Relaxed structures from a DFT study of these cases:
- a Si vacancy with added H near the interface of pseudomorphic Si0.75Ge0.25 on Si(001)
- a Si vacancy near the interface of pseudomorphic Si0.75Ge0.25 on Si(001)

They can include metastable forms and reference structures, such as a clean host or a free molecule. Learned potentials proposed many of the starting structures, and made any amorphous part.

A periodic cell (Ge30HSi209, charge +1), relaxed in r2SCAN:
240
Lattice="12.174 0 0 0 12.174 0 0 0 32.9198" pbc="T T T"
Si 7.921 0.602 0.692
Si 11.571 1.855 0.696
Si 3.045 3.034 0.714
Si 6.688 4.289 0.694
Ge 10.352 5.477 0.719
Si 1.837 6.686 0.711
Si 5.478 7.929 0.708
Ge 9.129 9.138 0.717
Ge 0.635 10.312 0.694
Si 4.275 11.568 0.718
Ge 0.014 0.026 2.091
Si 3.661 1.216 2.084
Ge 7.311 2.445 2.087
Si 10.971 3.633 2.109
Si 2.409 4.851 2.065
Si 6.108 6.11 2.059
Si 9.753 7.31 2.122
Si 1.232 8.481 2.11
Si 4.859 9.739 2.09
Si 8.475 10.979 2.092
Ge 4.25 5.497 3.441
Si 7.912 6.71 3.442
Si 1.863 0.61 3.471
Si 5.469 1.798 3.465
Si 9.162 3.03 3.48
Si 0.604 4.275 3.464
Si 11.581 7.895 3.479
Si 3.04 9.135 3.469
Si 6.671 10.353 3.465
Ge 10.306 11.569 3.501
Si 6.084 0.002 4.843
Si 3.607 7.316 4.844
Si 7.291 8.515 4.796
Si 10.968 9.709 4.832
Si 2.461 10.972 4.827
Si 9.715 1.243 4.897
Ge 1.204 2.433 4.872
Ge 4.865 3.625 4.88
Ge 8.527 4.877 4.858
Si -0.001 6.076 4.86
Si 7.881 0.638 6.228
Si 1.816 6.68 6.228
Ge 5.473 7.879 6.209
Ge 9.129 9.079 6.208
Ge 0.613 10.366 6.226
Si 4.254 11.612 6.204
Si 11.527 1.826 6.273
Si 3.024 3.047 6.286
Si 6.7 4.25 6.267
Si 10.375 5.463 6.256
Si 12.161 0.025 7.643
Si 3.645 1.221 7.622
Si 7.292 2.435 7.626
Si 10.945 3.648 7.645
Si 2.416 4.873 7.626
Si 6.068 6.047 7.631
Si 9.71 7.246 7.623
Si 1.196 8.495 7.584
Ge 4.87 9.78 7.599
Ge 8.527 10.973 7.618
Si 1.819 0.628 8.99
Si 5.463 1.848 8.985
Si 9.111 3.028 9.004
Si 0.601 4.262 9.006
Si 4.246 5.437 8.993
Si 7.891 6.645 8.981
Ge 11.542 7.912 9.005
Ge 2.992 9.14 8.998
Si 6.696 10.348 9.001
Si 10.364 11.573 9.026
Ge 6.098 0.015 10.377
Si 9.717 1.208 10.373
Si 1.237 2.447 10.365
Si 4.844 3.633 10.389
Si 8.465 4.84 10.363
Si 0.008 6.072 10.387
Ge 3.638 7.264 10.405
Ge 7.296 8.499 10.381
Si 10.936 9.757 10.411
Si 2.357 10.981 10.37
Ge 10.302 5.503 11.736
Si 7.932 0.615 11.785
Ge 11.575 1.794 11.752
Si 3.024 3.041 11.773
Si 6.659 4.251 11.759
Si 1.791 6.668 11.793
Si 5.472 7.869 11.792
Si 9.119 9.156 11.78
Si 0.589 10.338 11.769
Ge 4.194 11.575 11.759
Si 7.294 2.437 13.118
Si 9.674 7.33 13.139
Si 1.215 8.518 13.124
Si 3.586 1.219 13.165
Ge 10.937 3.656 13.181
Si 2.425 4.86 13.153
Si 6.056 6.061 13.162
Ge 4.846 9.709 13.174
Si 8.511 10.963 13.159
Si 12.164 12.127 13.168
Si 1.796 0.551 14.543
Ge 5.455 1.82 14.528
Si 9.066 3.05 14.52
Si 0.629 4.257 14.528
Si 4.223 5.479 14.546
Si 7.873 6.694 14.514
Ge 11.531 7.939 14.508
Si 6.692 10.358 14.536
Si 10.339 11.548 14.528
Si 2.987 9.1 14.558
Ge 9.703 1.217 15.913
Ge 1.212 2.414 15.92
Si 4.849 3.673 15.917
Si 8.47 4.862 15.873
Ge 12.164 6.074 15.934
Si 3.605 7.305 15.934
Si 7.259 8.519 15.873
Si 10.923 9.754 15.931
Si 2.403 10.909 15.938
Si 6.068 12.145 15.926
Si 10.277 5.427 17.243
Si 9.068 9.129 17.233
Si 7.871 0.585 17.308
Si 11.544 1.834 17.315
Si 3.059 3.049 17.297
Si 6.674 4.261 17.269
Si 5.449 7.912 17.266
Si 0.557 10.317 17.34
Si 4.232 11.551 17.282
Si 1.789 6.715 17.369
Si 9.606 7.256 18.535
Si 3.658 1.219 18.646
Si 7.292 2.435 18.638
Si 6.05 6.08 18.627
Si 4.868 9.737 18.636
Si 8.513 10.928 18.648
Si -0.001 0.009 18.656
Si 10.932 3.665 18.657
Si 2.433 4.867 18.659
Si 1.22 8.54 18.77
H 10.764 7.637 19.373
Si 1.825 0.647 20.007
Si 5.482 1.827 20.011
Si 9.127 3.01 20.004
Si 0.578 4.352 19.996
Si 4.252 5.485 20.015
Si 7.866 6.669 19.988
Si 6.694 10.336 20.015
Si 10.379 11.481 19.995
Si 3.062 9.159 20.051
Si 6.109 0.002 21.367
Si 9.764 1.173 21.362
Si 1.217 2.495 21.363
Si 4.887 3.662 21.367
Si 8.537 4.862 21.35
Si 0.063 6.217 21.372
Si 3.696 7.322 21.386
Si 7.332 8.51 21.358
Si 11.089 9.675 21.366
Si 2.471 11.008 21.387
Si 7.94 0.597 22.723
Si 11.581 1.837 22.71
Si 3.057 3.066 22.723
Si 6.719 4.264 22.728
Si 10.373 5.54 22.671
Si 1.869 6.737 22.747
Si 5.52 7.921 22.744
Si 9.201 9.091 22.677
Si 0.666 10.357 22.742
Si 4.296 11.588 22.742
Si 0.019 0.022 24.09
Si 3.672 1.239 24.09
Si 7.33 2.434 24.081
Si 10.985 3.685 24.052
Si 2.456 4.879 24.096
Si 6.114 6.088 24.095
Si 9.758 7.305 24.098
Si 1.258 8.543 24.122
Si 4.898 9.749 24.093
Si 8.573 10.943 24.06
Si 1.851 0.621 25.449
Si 5.503 1.837 25.446
Si 9.156 3.065 25.426
Si 0.623 4.278 25.44
Si 6.737 10.343 25.434
Si 10.373 11.568 25.443
Si 4.284 5.489 25.452
Si 7.933 6.697 25.458
Si 11.588 7.922 25.453
Si 3.082 9.146 25.469
Si 6.116 0.004 26.796
Si 9.763 1.234 26.796
Si 1.231 2.447 26.806
Si 4.89 3.657 26.81
Si 8.54 4.87 26.812
Si 0.015 6.095 26.815
Si 3.677 7.311 26.818
Si 7.327 8.526 26.813
Si 10.977 9.747 26.814
Si 2.459 10.972 26.817
Si 7.932 0.622 28.16
Si 11.583 1.836 28.169
Si 3.063 3.052 28.167
Si 6.711 4.264 28.173
Si 10.363 5.48 28.173
Si 1.845 6.703 28.171
Si 5.501 7.917 28.173
Si 9.149 9.14 28.174
Si 0.631 10.356 28.171
Si 4.288 11.575 28.169
Si 0.018 0.007 29.529
Si 3.67 1.227 29.532
Si 7.314 2.436 29.534
Si 10.97 3.657 29.54
Si 2.451 4.876 29.53
Si 6.097 6.089 29.534
Si 9.748 7.306 29.529
Si 1.235 8.529 29.532
Si 4.888 9.742 29.526
Si 8.537 10.97 29.529
Si 1.843 0.614 30.892
Si 5.488 1.833 30.904
Si 9.137 3.043 30.895
Si 0.628 4.267 30.894
Si 4.27 5.483 30.9
Si 7.918 6.701 30.89
Si 11.577 7.912 30.881
Si 3.067 9.131 30.892
Si 6.706 10.358 30.889
Si 10.364 11.579 30.888
Si 8.505 4.869 32.243
Si 0.027 6.099 32.249
Si 7.286 8.521 32.244
Si 10.961 9.739 32.224
Si 2.48 10.964 32.243
Si 6.094 0.001 32.262
Si 9.75 1.221 32.263
Si 1.229 2.439 32.257
Si 4.866 3.657 32.267
Si 3.658 7.307 32.268

A periodic cell (Ge30HSi209, net moment 1 μB), relaxed in r2SCAN:
240
Lattice="12.174 0 0 0 12.174 0 0 0 32.9198" pbc="T T T"
Si 7.917 0.601 0.693
Si 11.566 1.855 0.697
Si 3.041 3.033 0.716
Si 6.685 4.289 0.696
Ge 10.349 5.476 0.719
Si 1.832 6.686 0.712
Si 5.473 7.927 0.709
Ge 9.124 9.137 0.717
Ge 0.629 10.312 0.695
Si 4.27 11.566 0.72
Ge 0.012 0.026 2.092
Si 3.659 1.216 2.086
Ge 7.311 2.445 2.088
Si 10.971 3.634 2.11
Si 2.408 4.851 2.065
Si 6.108 6.11 2.06
Si 9.752 7.31 2.122
Si 1.23 8.481 2.11
Si 4.857 9.739 2.091
Si 8.474 10.979 2.092
Ge 4.25 5.497 3.442
Si 7.912 6.712 3.442
Si 1.862 0.61 3.471
Si 5.469 1.798 3.466
Si 9.163 3.031 3.48
Si 0.604 4.275 3.464
Si 11.581 7.896 3.479
Si 3.039 9.135 3.469
Si 6.671 10.353 3.464
Ge 10.306 11.569 3.501
Si 6.086 0.003 4.843
Si 3.61 7.318 4.844
Si 7.294 8.517 4.795
Si 10.971 9.71 4.832
Si 2.462 10.973 4.828
Si 9.718 1.245 4.896
Ge 1.208 2.434 4.871
Ge 4.868 3.627 4.879
Ge 8.531 4.879 4.857
Si 0.003 6.078 4.859
Si 7.885 0.64 6.225
Si 1.82 6.683 6.228
Ge 5.477 7.883 6.207
Ge 9.133 9.081 6.207
Ge 0.616 10.367 6.226
Si 4.258 11.613 6.203
Si 11.532 1.826 6.272
Si 3.028 3.049 6.285
Si 6.705 4.253 6.265
Si 10.38 5.465 6.255
Si 12.167 0.027 7.643
Si 3.651 1.223 7.62
Si 7.3 2.438 7.622
Si 10.955 3.65 7.641
Si 2.424 4.876 7.625
Si 6.077 6.053 7.627
Si 9.719 7.248 7.622
Si 1.203 8.498 7.586
Ge 4.875 9.782 7.6
Ge 8.534 10.975 7.616
Si 1.826 0.63 8.988
Si 5.471 1.851 8.979
Si 9.122 3.029 8.997
Si 0.61 4.265 9.004
Si 4.257 5.444 8.988
Si 7.901 6.648 8.978
Ge 11.55 7.914 9.006
Ge 2.999 9.143 9.001
Si 6.703 10.351 8.999
Si 10.37 11.575 9.025
Ge 6.107 0.021 10.372
Si 9.725 1.212 10.371
Si 1.248 2.45 10.362
Si 4.859 3.642 10.379
Si 8.481 4.84 10.356
Si 0.019 6.073 10.387
Ge 3.648 7.266 10.405
Ge 7.308 8.503 10.377
Si 10.945 9.761 10.412
Si 2.367 10.987 10.371
Ge 11.584 1.796 11.747
Si 6.679 4.248 11.748
Ge 10.314 5.504 11.737
Si 7.938 0.62 11.782
Si 3.041 3.052 11.761
Si 1.802 6.668 11.795
Si 5.487 7.873 11.786
Si 9.129 9.161 11.781
Si 0.599 10.343 11.77
Ge 4.208 11.583 11.755
Si 7.302 2.439 13.121
Si 6.079 6.056 13.143
Si 9.687 7.334 13.137
Si 1.231 8.522 13.122
Si 3.608 1.24 13.153
Ge 10.948 3.655 13.18
Si 2.438 4.857 13.153
Ge 4.863 9.716 13.166
Si 8.523 10.973 13.158
Si 0.004 12.136 13.166
Si 1.823 0.576 14.521
Ge 5.467 1.826 14.542
Si 9.076 3.049 14.521
Si 0.639 4.251 14.531
Si 4.256 5.473 14.525
Si 7.884 6.695 14.507
Ge 11.545 7.941 14.504
Si 3.012 9.106 14.545
Si 6.705 10.365 14.533
Si 10.351 11.559 14.526
Ge 9.718 1.224 15.926
Ge 1.217 2.409 15.934
Si 4.85 3.681 15.933
Si 8.472 4.861 15.867
Ge 0.004 6.071 15.926
Si 3.644 7.294 15.897
Si 7.271 8.522 15.865
Si 10.94 9.764 15.92
Si 2.432 10.94 15.896
Si 6.086 12.146 15.938
Si 10.283 5.42 17.231
Si 9.083 9.127 17.219
Si 7.893 0.575 17.325
Si 11.552 1.829 17.348
Si 3.05 3.068 17.32
Si 6.684 4.263 17.28
Si 1.845 6.719 17.306
Si 5.465 7.916 17.262
Si 0.606 10.356 17.275
Si 4.243 11.558 17.281
Si 9.629 7.256 18.515
Si 7.302 2.43 18.648
Si 6.069 6.09 18.638
Si 1.281 8.566 18.627
Si 4.878 9.74 18.642
Si 3.653 1.224 18.651
Si 10.941 3.682 18.674
Si 2.411 4.903 18.674
Si 8.547 10.908 18.662
Si 0.002 12.151 18.671
H 10.845 7.646 19.272
Si 1.808 0.681 20.016
Si 5.48 1.827 20.016
Si 9.146 2.973 20.018
Si 0.525 4.502 20.036
Si 4.249 5.502 20.017
Si 7.903 6.665 19.998
Si 3.051 9.172 20.019
Si 6.712 10.325 20.011
Si 10.434 11.328 20.034
Si 1.175 2.566 21.35
Si 9.785 1.089 21.351
Si 4.871 3.667 21.367
Si 8.543 4.838 21.366
Si 12.087 6.462 21.408
Si 3.654 7.337 21.381
Si 7.33 8.499 21.374
Si 11.119 9.389 21.405
Si 2.434 11.007 21.379
Si 6.103 12.164 21.365
Si 7.937 0.584 22.721
Si 11.569 1.829 22.709
Si 3.031 3.074 22.718
Si 6.707 4.261 22.728
Si 10.352 5.529 22.723
Si 1.821 6.754 22.749
Si 5.494 7.918 22.735
Si 9.178 9.081 22.728
Si 0.637 10.321 22.745
Si 4.273 11.578 22.731
Si 0.008 0.002 24.076
Si 3.652 1.237 24.077
Si 7.32 2.426 24.075
Si 10.963 3.668 24.064
Si 2.426 4.892 24.084
Si 6.092 6.086 24.094
Si 9.715 7.289 24.142
Si 4.885 9.748 24.093
Si 8.554 10.935 24.077
Si 1.264 8.548 24.152
Si 1.836 0.61 25.441
Si 5.486 1.831 25.435
Si 9.138 3.055 25.436
Si 0.607 4.267 25.442
Si 4.259 5.487 25.446
Si 6.718 10.343 25.443
Si 10.362 11.569 25.446
Si 7.896 6.688 25.486
Si 11.573 7.917 25.461
Si 3.083 9.147 25.49
Si 6.097 0.004 26.799
Si 9.748 1.227 26.802
Si 1.222 2.439 26.802
Si 4.875 3.653 26.801
Si 8.519 4.858 26.824
Si 0.003 6.088 26.817
Si 3.67 7.305 26.826
Si 7.304 8.527 26.827
Si 10.966 9.745 26.817
Si 2.451 10.975 26.824
Si 7.917 0.616 28.163
Si 11.573 1.833 28.169
Si 3.051 3.046 28.164
Si 6.691 4.255 28.178
Si 10.349 5.475 28.175
Si 1.834 6.698 28.174
Si 5.487 7.913 28.188
Si 9.137 9.138 28.177
Si 0.621 10.355 28.173
Si 4.276 11.577 28.178
Si 0.009 0.006 29.531
Si 3.661 1.228 29.538
Si 7.301 2.43 29.538
Si 10.962 3.653 29.541
Si 2.443 4.871 29.53
Si 6.088 6.082 29.54
Si 9.739 7.304 29.53
Si 1.227 8.527 29.533
Si 4.875 9.742 29.534
Si 8.525 10.967 29.532
Si 1.834 0.613 30.895
Si 5.479 1.83 30.91
Si 9.129 3.041 30.895
Si 0.621 4.264 30.894
Si 4.261 5.48 30.904
Si 7.911 6.697 30.892
Si 11.568 7.91 30.881
Si 3.056 9.129 30.896
Si 6.697 10.355 30.893
Si 10.355 11.578 30.888
Si 8.501 4.867 32.245
Si 0.023 6.098 32.248
Si 7.28 8.518 32.246
Si 10.955 9.738 32.224
Si 2.473 10.964 32.246
Si 9.745 1.22 32.264
Si 1.224 2.438 32.259
Si 4.861 3.656 32.271
Si 3.653 7.306 32.27
Si 6.088 12.173 32.266

A periodic cell (Ge30HSi209, charge +1), relaxed in r2SCAN:
240
Lattice="12.174 0 0 0 12.174 0 0 0 32.9198" pbc="T T T"
Si 7.92 0.593 0.69
Si 11.57 1.847 0.694
Si 3.043 3.027 0.711
Si 6.684 4.28 0.691
Ge 10.347 5.469 0.715
Si 1.833 6.678 0.709
Si 5.472 7.917 0.707
Ge 9.125 9.129 0.716
Ge 0.633 10.303 0.693
Si 4.273 11.559 0.716
Ge 0.017 0.021 2.09
Si 3.662 1.212 2.082
Ge 7.313 2.439 2.084
Si 10.972 3.628 2.106
Si 2.41 4.847 2.063
Si 6.108 6.103 2.057
Si 9.754 7.304 2.121
Si 1.233 8.476 2.109
Si 4.86 9.733 2.088
Si 8.477 10.974 2.09
Ge 4.25 5.498 3.441
Si 7.913 6.71 3.439
Si 1.865 0.611 3.47
Si 5.471 1.798 3.463
Si 9.165 3.03 3.478
Si 0.605 4.276 3.461
Si 11.582 7.896 3.478
Si 3.042 9.137 3.467
Si 6.673 10.353 3.463
Ge 10.309 11.569 3.499
Si 6.089 0.005 4.841
Si 3.614 7.322 4.843
Si 7.297 8.519 4.793
Si 10.975 9.712 4.832
Si 2.467 10.976 4.827
Si 9.721 1.246 4.895
Ge 1.21 2.438 4.87
Ge 4.87 3.629 4.877
Ge 8.533 4.88 4.854
Si 0.005 6.08 4.858
Si 7.887 0.647 6.225
Si 1.822 6.691 6.226
Ge 5.48 7.892 6.207
Ge 9.135 9.088 6.205
Ge 0.62 10.375 6.225
Si 4.261 11.623 6.203
Si 11.533 1.834 6.272
Si 3.029 3.057 6.284
Si 6.705 4.26 6.263
Si 10.38 5.473 6.252
Si 12.172 0.037 7.644
Si 3.654 1.234 7.621
Si 7.301 2.448 7.622
Si 10.953 3.661 7.64
Si 2.428 4.887 7.624
Si 6.078 6.062 7.626
Si 9.721 7.258 7.62
Si 1.209 8.508 7.585
Ge 4.883 9.796 7.602
Ge 8.537 10.984 7.616
Si 1.831 0.644 8.991
Si 5.472 1.869 8.983
Si 9.119 3.047 9
Si 0.61 4.282 9
Si 4.259 5.459 8.99
Si 7.9 6.662 8.976
Ge 11.553 7.929 9.002
Ge 3.006 9.158 8.999
Si 6.709 10.37 9.006
Si 10.372 11.59 9.025
Ge 6.114 0.046 10.381
Si 9.726 1.23 10.368
Si 1.249 2.471 10.358
Si 4.863 3.661 10.385
Si 8.477 4.861 10.361
Si 0.021 6.092 10.383
Ge 3.656 7.284 10.407
Ge 7.31 8.517 10.378
Si 10.949 9.776 10.409
Si 2.375 11 10.373
Ge 11.585 1.82 11.74
Ge 10.315 5.529 11.733
Si 7.944 0.658 11.793
Si 3.04 3.075 11.759
Si 6.678 4.28 11.764
Si 1.806 6.692 11.789
Si 5.493 7.89 11.798
Si 9.131 9.18 11.777
Si 0.603 10.362 11.766
Ge 4.214 11.598 11.764
Si 3.606 1.262 13.147
Si 7.321 2.487 13.142
Si 2.444 4.887 13.148
Si 9.691 7.358 13.138
Si 1.231 8.542 13.12
Si 8.516 10.995 13.145
Ge 10.95 3.681 13.172
Si 6.08 6.087 13.175
Ge 4.87 9.729 13.181
Si 0.004 12.161 13.152
Si 1.817 0.599 14.515
Ge 5.467 1.857 14.526
Si 0.645 4.277 14.513
Si 4.241 5.504 14.549
Si 7.905 6.728 14.535
Ge 11.546 7.969 14.507
Si 6.719 10.385 14.547
Si 10.34 11.595 14.497
Si 9.1 3.116 14.554
Si 3.006 9.121 14.557
Si 6.068 0.002 15.917
Ge 9.711 1.25 15.905
Ge 1.23 2.446 15.913
Si 4.872 3.707 15.926
Si 8.528 4.942 15.938
Ge 0.015 6.091 15.915
Si 3.623 7.326 15.94
Si 7.29 8.545 15.897
Si 10.924 9.812 15.889
Si 2.425 10.963 15.893
Si 7.862 0.629 17.289
Si 11.55 1.874 17.299
Si 3.075 3.078 17.3
Si 6.708 4.302 17.283
Si 10.365 5.543 17.346
Si 5.472 7.934 17.277
Si 9.119 9.181 17.261
Si 0.566 10.403 17.258
Si 4.233 11.57 17.273
Si 1.795 6.734 17.359
Si 12.158 0.046 18.635
Si 3.654 1.23 18.642
Si 7.296 2.463 18.642
Si 6.132 6.127 18.644
Si 9.814 7.443 18.646
Si 1.094 8.599 18.641
Si 4.81 9.737 18.636
Si 8.469 10.98 18.63
Si 10.959 3.689 18.67
Si 2.456 4.892 18.673
Si 1.829 0.596 19.999
Si 5.481 1.829 20.007
Si 9.131 3.047 20.006
Si 0.642 4.219 20.024
Si 4.304 5.49 20.017
Si 8 6.738 20.011
Si 2.96 9.107 20.017
Si 6.656 10.338 20.003
Si 10.322 11.578 19.966
H 11.847 7.111 20.623
Si 10.957 9.739 21.243
Si 9.735 1.22 21.369
Si 1.237 2.401 21.378
Si 4.88 3.65 21.372
Si 8.54 4.876 21.366
Si 3.643 7.294 21.369
Si 7.295 8.522 21.364
Si 2.442 10.953 21.365
Si 6.085 12.171 21.362
Si 0.052 5.961 21.471
Si 7.919 0.587 22.719
Si 11.573 1.795 22.723
Si 3.059 3.027 22.734
Si 6.711 4.254 22.723
Si 5.476 7.902 22.726
Si 9.173 9.083 22.663
Si 0.603 10.281 22.664
Si 4.269 11.554 22.728
Si 10.352 5.42 22.767
Si 1.868 6.653 22.776
Si 3.662 1.2 24.089
Si 7.316 2.419 24.083
Si 10.962 3.603 24.116
Si 2.463 4.832 24.121
Si 6.093 6.074 24.085
Si 9.757 7.283 24.078
Si 1.22 8.498 24.082
Si 4.876 9.727 24.084
Si 8.556 10.928 24.055
Si 12.165 12.125 24.057
Si 1.827 0.573 25.426
Si 5.491 1.806 25.445
Si 7.924 6.682 25.44
Si 11.573 7.892 25.449
Si 3.049 9.118 25.442
Si 6.719 10.318 25.427
Si 10.358 11.533 25.442
Si 9.133 3.006 25.462
Si 0.619 4.233 25.46
Si 4.285 5.454 25.465
Si 9.745 1.185 26.817
Si 1.221 2.4 26.804
Si 4.888 3.626 26.816
Si 8.529 4.85 26.804
Si 0.006 6.066 26.812
Si 3.657 7.289 26.802
Si 7.316 8.503 26.805
Si 10.965 9.716 26.812
Si 2.442 10.94 26.805
Si 6.107 12.15 26.795
Si 7.918 0.582 28.173
Si 11.574 1.804 28.173
Si 3.053 3.018 28.163
Si 6.707 4.241 28.175
Si 10.351 5.457 28.169
Si 1.835 6.681 28.167
Si 5.485 7.897 28.16
Si 9.137 9.114 28.172
Si 0.619 10.332 28.168
Si 4.274 11.548 28.16
Si 3.665 1.201 29.53
Si 7.311 2.414 29.534
Si 10.963 3.635 29.535
Si 2.442 4.852 29.521
Si 6.085 6.07 29.526
Si 9.739 7.284 29.527
Si 1.228 8.508 29.529
Si 4.88 9.721 29.521
Si 8.527 10.939 29.538
Si 0.013 12.156 29.532
Si 1.838 0.595 30.893
Si 5.483 1.815 30.901
Si 9.133 3.025 30.895
Si 0.622 4.251 30.889
Si 4.261 5.465 30.893
Si 7.907 6.684 30.885
Si 11.569 7.896 30.879
Si 3.06 9.114 30.888
Si 6.696 10.336 30.892
Si 10.358 11.559 30.89
Si 8.501 4.855 32.239
Si 0.023 6.085 32.245
Si 7.28 8.504 32.245
Si 10.958 9.723 32.225
Si 2.479 10.949 32.242
Si 9.75 1.206 32.263
Si 1.227 2.426 32.253
Si 4.863 3.643 32.263
Si 3.654 7.292 32.264
Si 6.092 12.161 32.261
